DFT results

NiSiP2 (11-20) (space group P3m1), 6.9 Å thick layer | PET-OMat-S (machine-learned potential) | surface formation energy 0.9 J m-2